Calculated properties

compound & space group & system & functional & remark & result \\
\hline
the aqueous oxidation of the Ge-Si bond of GeH(SiH3)2-SiH3 (a cluster model of SiGe) by ClO⁻ & - & 3 further explicit waters, etchant at 1 mol/L, multistep oxidation & r2SCAN-D4/SMD//B3LYP-D4 & this method missed its lab check & Gibbs free energy of the reactant complex relative to the separated reactants at 25 °C 37.7 kJ mol⁻¹; free energy of the Si–O bond-forming transition state TS1 relative to the isolated reactants at 25 °C 39.8 kJ mol⁻¹; free energy of the intermediate before bond cleavage with respect to the isolated reactants at 25 °C 31.8 kJ mol⁻¹; Gibbs energy of the second transition state relative to the separated reactants (Ge-O forms, Ge-Si breaks and O-Cl breaks, 25 °C) 27.1 kJ/mol; Gibbs energy ΔG of the post-reactive complex relative to the reactants at infinite separation (25 °C) -357.6 kJ mol⁻¹ \\
a Ge dangling bond (backed by three Ge) near the interface of GeO2 on Ge(001) & - & 1.5 Å into the Ge from interface 2, total charge 0, reaction: Ge• + NH3 → Ge-NH2 + H & hybrid DFT (HSE06) & one path at one site in one model; the bonds that change differ from those named; the released atom ends up bonded, not free; not checked against measurements & initial-state energy relative to the isolated neutral dangling bond and gas-phase NH$_{3}$ 0.13 eV; transition-state energy relative to the isolated neutral dangling bond and gas-phase NH$_{3}$ 1.50 eV \\
a-InZnO (In:Zn = 5:1) & - & In atom (bonded to 5 O; 2.51 Å from the defect) at interstitial H (charge -1; as a hydroxyl; nearest metals In at 2.5 Å, In at 2.6 Å, In at 2.6 Å, In at 2.8 Å and In at 2.9 Å) & DFT (r2SCAN) & such values missed their lab check, which had only other elements; a learned potential made the glass; it may ionize in a larger cell; metals trap two of the electrons, and in HSE06 such forms are almost never as stable as charge +1 & ¹¹⁵In NMR quadrupolar coupling parameter C_Q -257 MHz; asymmetry parameter η of the electric field gradient tensor 0.52 \\
cubic Al & Fm$\bar{3}$m & Mn_Al–Ti_Al defect pair, 108-site supercell, pair separation 4.91 Å, ideal site separation 4.88 Å, 2 common host neighbors, antiparallel spins & DFT (r2SCAN) & - & change in relaxation volume upon pair formation 0.2 Å3; greatest distance moved by a host atom 0.05 angstrom; q$_{Bader}$(Mn) -0.38 e; d$_{min}$(Mn-Al) 2.76 angstrom; displacement of Mn from the ideal lattice site 0.02 angstrom; q$_{Bader}$(Ti) 0.91 e \\
α-quartz SiO2 & P3221 & C on O's site next to interstitial K, net spin 2 μB at charge +1 and 1 μB at charge 0, in a metastable form at charge 0 & DD-r2SCAN & - & mass-weighted lattice relaxation ΔQ between the +1 and 0 charge states 3.15 amu^½ Å; largest atomic displacement between the +1 and 0 charge states 0.26 angstrom \\
zinc-blende SiC & - & vanadium substituting for C, Q = +1 e, N$_{unpaired}$ = 2, V shifted off the lattice site (quasi-interstitial with adjacent vacancy), free-carrier scattering omitted & PBEsol (partly with r2SCAN force constants) + T-matrix and Boltzmann transport & the same calculation in r2SCAN missed its lab check on dopants that give free carriers; the defect's scattering is probably a little low; leaves out scattering by the defect's spin or reorientation; may not be converged in the phonon mesh; sensitive to a small gap between the defect's levels & number density of defects degrading the 300 K lattice thermal conductivity by 10% 2.2e+18 per cm³; number density of defects degrading the 300 K lattice thermal conductivity by 50% 3e+19 per cm³ \\
hydroxylated α-Al$_{2}$O$_{3}$(0001) surface with 15.3 bridging OH groups per nm² & - & band of the antisymmetric Ru-C stretch of C bonded to O and Ru (mixed with the skeletal bend at Ru bonded to six C and O; rock of CH3 bonded to C; the lower in wavenumber of 2 such; one mode per cell) at the reacting site after the step Ru(dmbd)(CO)3 → Ru(dmbd)(CO)2* + CO (dmbd = 2,3-dimethylbutadiene), simulation cell of 1.4 nm² & DFT-PBEsol & not checked against measurements; the product may have lower forms & absolute IR intensity A per cell (E-field perpendicular to the surface) 0.5 km/mol \\
amorphous InGaZnO4 (cooled at 3 K/ps) & - & Zn atom (bonded to 4 O; 3.73 Å from the defect) at an O vacancy with one H 3.7 Å away (charge -1; as H on metal; the missing O was bonded to 1 In, 1 Ga and 2 Zn; the metals nearest to the vacant site are Ga at 1.2 Å, Ga at 1.7 Å, Ga at 2.8 Å, Zn at 3.0 Å and In at 3.3 Å) & LAK on r2SCAN geometries & such values missed their lab check; a learned potential made the glass; it may ionize in a larger cell; metals trap two of the electrons, and in HSE06 such forms are almost never as stable as charge +1 & nuclear quadrupole coupling constant C_Q of ⁶⁷Zn -21.9 MHz \\
clean Ru(0001) & - & band of the symmetric Ru-N stretch of N bonded to two C and two Ru (mixed with the motion of the slab's own bonds; one mode per cell) at the reacting site before the step NMe2* → MeN=CH2* + H* (earlier: NMe2 is adsorbed alone), simulation cell of 1.0 nm² & r2SCAN+rVV10 & such values missed their lab check in r2SCAN+rVV10 & wave number (harmonic) 319 cm^-1; harmonic vibrational frequency upon H-to-D isotopic substitution 295 cm^-1 \\
vanadium-doped R3m InGaZnO$_{4}$ with a dopant concentration of 1.4×10²¹ cm⁻³ (11.1% of the indium sites) & - & Ga/Zn layer-ordered crystal, periodic neutral dopants on C$_{s}$ sites, pristine r2SCAN cell, no SOC & TASK on r2SCAN geometries & not checked against measurements; another form is close in energy, and other methods may prefer it; the relaxation didn't fully converge & ΔE$_{V}$ on doping (host-core aligned) -0.004 eV; unfolded spectral weight of the valence band maximum 99 %; V contribution to the valence band maximum 0.1 %; VBM spin splitting (minority − majority) 0.001 eV; shift of the conduction band minimum on doping, referenced to the host atomic cores 0.109 eV; spectral weight P$_{Km}$(k) of the conduction band edge state 95 % \\
Be-doped polar orthorhombic Hf$_{0.5}$Zr$_{0.5}$O$_{2}$ (Pca2₁) with Be on 3.12% of cation sites and charge-compensating vacancies on 1.56% of O sites & - & biaxially strained (-2%) (111) film, single Zr$_{16}$Hf$_{15}$BeO$_{63}$ SQS, coherent polarization reversal by exchange of the polar and nonpolar spacer layers & HSE06 on r2SCAN+rVV10 geometries & not checked against measurements & polarization switching barrier 28.7 meV per formula unit \\
CuAu-I ordered InGaAs2 & P-4m2 & Si on In's site next to a vacancy of Ga, In and Ga in alternate (001) planes (the real alloy is mostly random), charge -2, atom: As with 1 Si at 2.36 Å, 1 Ga at 2.49 Å and 1 In at 2.63 Å, 2.4 Å from the defect & DFT (r2SCAN) & - & net Bader charge on As in the ground state -0.61 e; defect-induced change in the Bader charge on arsenic 0.08 e \\
pre-reaction complex of the gas-phase protolysis ScClF2 + HF → ScF3 + HCl & - & singlet & ωB97X-D3(BJ) & - & H–Cl separation for the bond created by the reaction 2.02 angstrom; hydrogen-chlorine bond order from Mayer analysis for the bond that the reaction forms 0.16 \\
dangling bond on a germanium atom with two Ge and one O nearest neighbors, in the vicinity of the HfO$_{2}$/Ge(001) interface & - & 0.4 Å into the Ge from interface 2, the lower (001) face of Ge against HfO2, total charge 0, reaction: Ge• + H2O → Ge-OH + H & RPBE & one path at one site in one model; the released atom ends up bonded, not free; may include a change elsewhere in the stack; not checked against measurements & E$_{FS}$ − E(DB⁰) − E(H$_{2}$O, gas) 1.26 eV \\
clean (111) surface of Cu$_{2}$O following HBr adsorption to a coverage of 7.3 molecules/nm² & - & removal of one surface atom as CuBr(g), cell area 1.24 nm² & rev-vdW-DF2//r2SCAN+rVV10 & not checked against measurements; a rebuilt layer, which a real surface needn't reach; an upper bound & energy of removal at the most favourable site found, using surface ligands where any are needed 1.91 eV \\
Si-terminated bare CoSi$_{2}$(111) surface (outermost trilayer Si-Co-Si) & - & C atom (bonded to 3 H and C) of intact adsorbed HNEtMe, 0.91 nm⁻² coverage & r2SCAN on r2SCAN+rVV10 geometries & the hole is probably overscreened in this small cell & Bader atomic charge q(C) in the core-hole final state, hole charge counted -1.11 e; Bader electrons gained by the adsorbate upon core-hole creation (overestimates the charge transfer) 0.30 \\
a-InZnO (In:Zn = 1:5) & - & Zn atom (bonded to 4 O; 3.75 Å from the defect) at interstitial H (charge +1; as a hydroxyl; nearest metals Zn at 2.4 Å, Zn at 2.4 Å, Zn at 2.6 Å, Zn at 2.6 Å and In at 2.7 Å) & HSE06 on r2SCAN geometries & such values missed their lab check; a learned potential made the glass & nuclear quadrupole coupling constant C_Q of ⁶⁷Zn 10.4 MHz \\
cubic NbC & Fm$\bar{3}$m & Ta interstitial defect (Ta$_\text{i}$) & RPBE on r2SCAN geometries & not checked against measurements; the ideal crystal is unstable in this method; it pushes an atom of Nb off its site & solution energy of Ta relative to bulk Ta 9.79 eV \\
a-GaZnO (Ga:Zn = 1:2) & - & O atom (bonded to 1 Ga and 2 Zn; 2.82 Å from the defect) at an O vacancy holding one H (charge +1; as H on metal; the missing O was bonded to 1 Ga and 3 Zn; nearest metals Ga at 1.8 Å, Zn at 2.0 Å, Zn at 2.3 Å, Zn at 3.1 Å and Ga at 3.4 Å) & LAK on r2SCAN geometries & such values missed their lab check; a learned potential made the glass; includes a lasting rearrangement of the glass & ¹⁷O quadrupolar coupling constant C_Q 5.27 MHz \\
amorphous phase of In-Ga-Zn-O with 2:1:3 cation stoichiometry & - & O atom (bonded to 1 In, 1 Ga and 1 Zn; 3.34 Å from the defect) at an O vacancy (charge 0; the missing O was bonded to 1 In and 2 Zn; nearest metals Zn at 1.2 Å, In at 1.8 Å, Zn at 2.5 Å, Zn at 3.3 Å and Zn at 3.3 Å) & HSE06 on r2SCAN geometries & such values missed their lab check; a learned potential made the glass & ¹⁷O quadrupolar coupling constant C_Q 4.62 MHz \\
a-GaZnO (Ga:Zn = 2:1) & - & O atom (of a hydroxyl; neighbours Ga at 1.91 Å (which has 3 O), Zn at 1.98 Å (4 O); H at 0.966 Å; 0.97 Å from the defect) at interstitial H (charge -1; as a hydroxyl; nearest metals Zn at 2.3 Å, Ga at 2.5 Å, Ga at 3.1 Å, Zn at 3.4 Å and Ga at 3.4 Å) & HSE06 ΔSCF on r2SCAN geometries & a learned potential made the glass; metals trap two of the electrons; without the cell's charged background, about 0.2 eV higher per unit of positive charge & O 1s binding energy relative to the average for oxygen in the defect-free film 0.30 eV \\
cubic CdS & F$\bar{4}$3m & pure shear stress on the (111) plane in the [11$\bar{2}$] direction & DFT (r2SCAN) & - & true stress in shear at 1.4% strain 0.16 GPa; true stress in shear at 3.5% strain 0.38 GPa; true stress in shear at 7% strain 0.71 GPa; true stress in shear at 10.5% strain 0.97 GPa; true stress in shear at 14% strain 1.19 GPa; true stress in shear at 17.5% strain 1.36 GPa \\
bixbyite In$_{2}$O$_{3}$ & Ia$\bar{3}$ & Mg substituting for In (Mg$_\text{In}$), In site with O coordination number 6 and average bond distance 2.19 Å, supercell moment 2 μB for charge +1, 1 μB for charge 0 & DD-r2SCAN & the same atoms are lower as another defect & mass-weighted lattice relaxation ΔQ between the +1 and 0 charge states 5.08 amu^½ Å; largest atomic displacement between the +1 and 0 charge states 0.27 angstrom \\
gaseous ZrI2 & - & name: zirconium diiodide & G0W0@ωB97X-D3(BJ)//ωB97X-D3(BJ) & not checked against measurements & ionization energy of occupied level 7, counted from the highest, degenerate levels grouped 20.6 eV; ionization energy of occupied level 8, counted from the highest, degenerate levels grouped 36.9 eV; ionization energy of occupied level 9, counted from the highest, degenerate levels grouped 38.1 eV \\